First-principles data

crystal; symmetry; system; theory; remark; result
free pair of neutral helium and molybdenum atoms; -; lowest electronic state found, relative to the separated-atom limit; scalar-relativistic Hartree-Fock; not checked against measurements; "interaction energy (1.3 Å apart) 6.758 eV; interaction energy (1.4 Å apart) 4.630 eV; interaction energy (1.5 Å apart) 3.225 eV; interaction energy (1.6 Å apart) 2.296 eV; interaction energy (1.8 Å apart) 1.258 eV; interaction energy (2 Å apart) 0.761 eV"
gas-phase dissociative ionization e⁻ + TiCl3(StBu) → TiCl3⁺ + StBu + 2 e⁻; -; -; PBE0-D3(BJ)//ωB97X-D3(BJ); not checked against measurements; thermochemical threshold energy at 0 K 11.69 eV
gas-phase reaction HfCl3(NHEt) → HfCl3 + NHEt; -; -; a collision-limit estimate on r2SCAN-D4//PBE0-D3(BJ); not checked against measurements; "log10 of an upper bound on the high-pressure rate constant in s⁻¹ (200 °C) -26.0; log10 of an upper bound on the high-pressure rate constant in s⁻¹ (300 °C) -18.2; log10 of an upper bound on the high-pressure rate constant in s⁻¹ (400 °C) -12.7"
cubic diamond (C); -; Sb_C, charge state +1, free-carrier scattering neglected; PBEsol (partly with r2SCAN force constants) + T-matrix and Boltzmann transport; "the same calculation in r2SCAN missed its lab check on dopants that give free carriers; rough, as it's largely extrapolated to long waves; from a small supercell, whose images affect the defect strongly"; lattice thermal conductivity at 300 K (1e21 defects/cm³) 112 W/(m K)
HfO2 in the amorphous state; -; reaction Hf-O + HBr → Hf-Br + H-O of one molecule with one Hf-O bond, single 2.17 Å bond chosen for low ETS, 7 O around the attacked Hf and 4 Hf around the leaving O, whose other bonds make 101°, 106° and 130° with this one; r2SCAN+rVV10; "this method missed its lab check on reaction energies; a learned potential made the glass; other bonds change too; the search is unsure in glasses with a metal; the molecule splits at another bond first; the attacked bond doesn't fully break"; reaction energy (from the free gas and the empty glass, negative if favourable) 1.11 eV
a-SiC:H (42 at.% H, Si40C44H60); -; reaction Si-H + NH3 → Si-NH2 + H2 of one molecule with one Si-H bond, for one reaction site picked to give a low-energy product, where H bonded to 1 Si is displaced from Si bonded to 1 H and 3 C, breaking a 1.5 Å bond; PBE0-D3(BJ) on r2SCAN+rVV10 geometries; "barely checked against measurements; the glass is a bond-switching model; other bonds change too; probably about 0.2 eV too low, to judge by coupled cluster on molecules; includes the molecule's move from another atom, where it may react more easily"; activation barrier (from the molecule's lowest state beside the bond) 1.09 eV
vapor-phase ligand metathesis of NbBr5 with AlI3 giving NbBr4I and AlBrI2; -; -; ωB97M-V//ωB97X-D3(BJ); not checked against measurements; "reaction enthalpy at 298 K -1.7 kJ/mol; Gibbs energy of reaction at 100 °C and 1 bar -8.2 kJ/mol; Gibbs energy of reaction at 200 °C and 1 bar -10.0 kJ/mol; Gibbs energy of reaction at 300 °C and 1 bar -11.7 kJ/mol; Gibbs energy of reaction at 400 °C and 1 bar -13.4 kJ/mol"
non-crystalline In–Ga–Zn oxide with [In]:[Ga]:[Zn] = 1:3:2; -; "Ga atom (neighbours O at 1.85, 1.89 and 1.92 Å; nearest metal Ga at 2.85 Å; 1.82 Å from the defect) with the most spin in its sphere at an O vacancy holding one H (charge 0; as H on metal; the missing O was bonded to 2 Ga and 1 Zn; nearest metals Ga at 1.7 Å, Ga at 1.8 Å, Zn at 2.0 Å, Ga at 3.5 Å and Zn at 3.6 Å)"; r2SCAN meta-GGA; "a learned potential made the glass; this form is never the stable one in HSE06"; "net s spin on the atom (in its PAW sphere) 0.150 electrons; net p spin on the atom (in its PAW sphere) 0.134 electrons; net d spin on the atom (in its PAW sphere) 0.000 electrons"
α-quartz SiO2; P3221, No. 154; Zn_Si, total magnetic moment 0 μB for q = 0 and 1 μB for q = -1; DD-r2SCAN; "a lower electronic state was found; such values missed their lab check"; "vertical emission energy if radiative (electron capture at charge 0) 1.06 eV; vertical photoionization energy (electron release from charge -1) 10.49 eV; vertical emission energy if radiative (hole capture at charge -1) 0.09 eV; vertical photoionization energy (hole release from charge 0) 9.52 eV"
gaseous BMe(OMe); -; name: methoxo(methyl)boron; CCSD(T)//ωB97X-D3(BJ); not checked against measurements; "vertical ionization energy 7.35 eV; adiabatic ionization energy 5.73 eV; adiabatic electron affinity 0.24 eV; anion vertical detachment energy 0.46 eV"
non-crystalline In–Ga–Zn oxide with [In]:[Ga]:[Zn] = 1:1:2; -; O atom (neighbours Zn at 1.92 Å (which has 5 O), Zn at 1.98 Å (5 O), Zn at 2.01 Å (4 O), In at 2.19 Å (5 O)), undefected host, quenched structure no. 3, broadening width 1 eV, energies corrected to reproduce the experimental peak in ZnO; LAK with a full core hole on r2SCAN geometries; "such values missed their lab check; a learned potential made the glass"; "onset of the O K-edge absorption (where the cross-section reaches 0.25 Mb) 531.90 eV; centroid of the O K-edge absorption (over 528 to 548 eV) 538.72 eV; peak energy of the O K-edge absorption (1st of 3 peaks) 534.9 eV; peak energy of the O K-edge absorption (2nd of 3 peaks) 537.4 eV; peak energy of the O K-edge absorption (3rd of 3 peaks) 539.8 eV"
the third transition state in the aqueous cleavage of the Si-O bond of Si(NHSiH3)2(OH)-OSiH3 (a cluster model of silicon oxynitride) by acid hydrolysis with H3O⁺; -; "3 further explicit waters, etchant at 1 mol/L, associative path; at this point: Si-O forms"; ωB97M-V/SMD//B3LYP-D4; -; "Si-O Wiberg bond order (bond to the leaving group) 0.66; intrinsic atomic orbital charge on the central Si 1.80 e; intrinsic atomic orbital charge on the leaving O -1.02 e; Si-O Wiberg bond order (forming bond) 0.16"
CH2CHC(O)CHCHC/Rh(211); -; -; rev-vdW-DF2; -; "shortest bond from adsorbate C to surface Rh 1.99 Å; shortest bond from adsorbate O to surface Rh 2.13 Å; longest C-C bond length within the adsorbate 1.47 Å; C-O bond length within the adsorbate 1.33 Å"
B2 AlRu; -; Hf_Ru; DFT (PBEsol); not checked against measurements; "change in formation energy at a hydrostatic volume change of -1.5% 195 meV; change in formation energy at a hydrostatic volume change of +1.5% -192 meV; change in formation energy at -2% biaxial strain in the (001) plane 265 meV; change in formation energy at +2% biaxial strain in the (001) plane -271 meV; change in formation energy at -1% strain under uniaxial stress along [100] 45 meV; change in formation energy at +1% strain under uniaxial stress along [100] -47 meV"
the reaction BHN(C(CH3)(NCH3))(CH3)* → BN(C(CH3)(NCH3))(CH3)* + H* on Ni(111); -; -; harmonic transition-state theory on RPBE//rev-vdW-DF2; -; "log10 of the forward rate constant in s⁻¹ (200 °C) 13.0; log10 of the forward rate constant in s⁻¹ (300 °C) 13.1; log10 of the forward rate constant in s⁻¹ (400 °C) 13.1; log10 of the backward rate constant in s⁻¹ (300 °C, per site at unit coverages) 8.9"
Ru (0001), bare; -; "reaction HfCl4 → HfCl3* + Cl* at a full inhibitor layer of benzaldehyde (bound by benzaldehyde → C7H5O* + ½ H2; 2.5 per nm²), A = 1.57 nm², P = 10 Pa"; transition-state theory on optB88-vdW//r2SCAN+rVV10; "not checked against measurements; the inhibitors move aside, over an unknown barrier; the product can fall back, so it assumes a further step that takes 1 s; with estimated vibrations"; "log10 of the net rate per site in s⁻¹, ignoring competing reactions (150 °C) -4.7; log10 of the net rate per site in s⁻¹, ignoring competing reactions (250 °C) -5.9; log10 of the net rate per site in s⁻¹, ignoring competing reactions (350 °C) -7.0"
InAs (F-43m) with Si on 6.25% of the In sites (1.1×10²¹ cm⁻³); -; periodic array of neutral dopants, at the undoped r2SCAN+rVV10 lattice, no spin-orbit coupling; TASK on r2SCAN geometries; not checked against measurements; dopant scattering potential for electrons (rms matrix element times cell volume, between states 1.03 Å⁻¹ apart and 1.19 eV from the band edge) 41 eV Å³
Co (0001), bare; -; "reaction [C2H3O2]* + HfCl4 → Cl* + [C2H3O2]HfCl3* at a full inhibitor layer of acetic acid (bound by AcOH → C2H3O2* + ½ H2; 6.8 per nm²), less one molecule per cell,, supercell area of 1.47 nm²"; r2SCAN+rVV10; "not checked against measurements; from a constrained structure, not a true saddle"; "transition-state energy (relative to the separated reactants) -1.88 eV; activation barrier (from the adsorbed state) 0.40 eV"
gas-phase ion-pair formation e⁻ + InH2Me → InH2⁺ + CH3⁻ + e⁻; -; -; r2SCAN-D4//ωB97X-D3(BJ); not checked against measurements; thermochemical threshold energy at 0 K 9.39 eV
VHfP; Pnma, No. 62; after r2SCAN structural relaxation, unit cell with b < a < c; LAK; -; ballistic conductance per area (across the (111) plane) 0.305 ×10¹⁵ S/m²
pseudomorphic V on monolayer h-BN; -; overlayer coverage Θ = 1 monolayer; r2SCAN+rVV10; -; "work function 5.79 eV; shortest distance from the first layer to substrate N 2.09 Å; Bader charge per atom of the first layer 0.26 e; magnitude of the top layer's Hirshfeld spin moment per atom 0.00 μB; top layer's d-band centre relative to the Fermi level 0.76 eV"
a single Si adatom on bare θ-TaN(0001), ending in Ta; -; -; rev-vdW-DF2; not checked against measurements; adsorption energy from the free atom (negative if bound) -5.420 eV
Nb4N3; I4/mmm, No. 139; V_Nb^{0}, chemical potentials bounded by the elemental phases or spontaneous vacancy formation, competing compounds not considered; PBEsol on r2SCAN geometries; not checked against measurements; "formation energy (Nb-rich) 2.20 eV; formation energy (N-rich) 0.16 eV"
abstraction reaction SiHCl3 + H → SiHCl2 + HCl in the gas phase; -; -; ωB97M-V//ωB97X-D3(BJ); -; "Eckart tunneling factor at the highest transition state (100 °C) 1; Eckart tunneling factor at the highest transition state (200 °C) 1; Eckart tunneling factor at the highest transition state (300 °C) 1; Eckart tunneling factor at the highest transition state (400 °C) 1"